Task: estimate the HSE06 on r²SCAN geometries result for the 72 In atoms in In$_{2}$O$_{3}$ (amorphous) (quenched structure 6, no defects) (remark: such values missed their lab check, which had only other elements; a learned potential made the glass).
Answer: average magnitude of the ¹¹⁵In quadrupole coupling constant C_Q over all In atoms 201 MHz, average absolute ¹¹⁵In NQCC (C_Q) across the 3 sites bonded to 4 O atoms 243 MHz, average absolute ¹¹⁵In NQCC (C_Q) across the 25 sites bonded to 5 O atoms 217 MHz and average absolute ¹¹⁵In NQCC (C_Q) across the 43 sites bonded to 6 O atoms 190 MHz